{"compound": "InN(0001) with adsorbed H", "system": "reaction NH2(g) + H* → NH3(g) (abstraction by a radical) at a surface In atom, 0.75 ML H coverage, 1.30 nm² surface cell", "method": "rev-vdW-DF2//r2SCAN+rVV10", "remark": "not checked against measurements; its electronic state is in doubt", "energy change on going from the separated reactants to the separated products [eV]": -2.53, "pre-desorption reaction energy, from separated reactants to adsorbed products [eV]": -3.85, "energy cost of desorbing the gaseous product from the surface [eV]": 1.32}